Calculated properties

Crystal, Symmetry, Case, Method, Remark, Result
monoclinic As2Se3, P21/c, "C on As's site, on the 4e site with 3 Se neighbours at a mean 2.42 Å", r2SCAN+rVV10, -, Bader charge of the C atom in charge state +1 -0.63 e; Bader charge of the C atom in charge state 0 -0.65 e; Bader charge of the C atom in charge state -1 -0.75 e
CuAu-I GaAlAs₂, -, "C at the As position (C_As), alloy with ordered site occupancies", DFT-r2SCAN, -, Bader charge of the C atom in charge state -1 -2.18 e
zinc-blende aluminum phosphide, -, C at the Al position (C_Al), DFT-r2SCAN, -, Bader charge of the C atom in charge state +1 -0.95 e
HfZrO₄ (HZO), P2₁, "C at the O position (C_O), ordered alloy, substitution at a 2a site surrounded by 2 zirconium, 2 hafnium and 4 oxygen atoms, on average 2.38 Å away", DFT-r2SCAN, this charge state isn't settled, Bader charge of the C atom in charge state +6 2.08 e; Bader charge of the C atom in charge state +4 1.00 e; Bader charge of the C atom in charge state +3 0.50 e; Bader charge of the C atom in charge state +1 -0.57 e; Bader charge of the C atom in charge state -1 -1.52 e; Bader charge of the C atom in charge state -2 -1.84 e
BN (boron nitride), F4̄3m, C at the N position (C_N), DFT-r2SCAN, -, Bader charge of the C atom in charge state -1 -2.63 e
2H-tungsten diselenide, -, C at the Se position (C_Se), r2SCAN+rVV10, -, Bader charge of the C atom in charge state 0 -1.11 e; Bader charge of the C atom in charge state -1 -1.16 e
"GaN(0001) 2×2 (N adatoms, H-covered)", -, "neutral C atom on N's site, periodic surface cell, 1.05 nm²", r2SCAN+rVV10, includes a rearrangement of the surface; the polar slab has an unscreened field, Bader charge of the C atom (in an adatom's place) -0.86 e
GeSi₃, P4̄m2, "C at the Si position (C_Si), ordered alloy, Wyckoff position 1c coordinated by 4 Si atoms at 2.36 Å on average", DFT-r2SCAN, "may be far off, from a poor partition", Bader charge of the C atom in charge state 0 -2.49 e
B20 ruthenium monosilicide, -, C at the Si position (C_Si), DFT-r2SCAN, -, Bader charge of the C atom in charge state 0 -0.66 e
zinc-blende gallium phosphide, F4̄3m, C at the Ga position (C_Ga), DFT-r2SCAN, -, Bader charge of the C atom in charge state +1 -0.97 e; Bader charge of the C atom in charge state 0 -1.37 e; Bader charge of the C atom in charge state -1 -1.73 e; Bader charge of the C atom in charge state -2 -1.75 e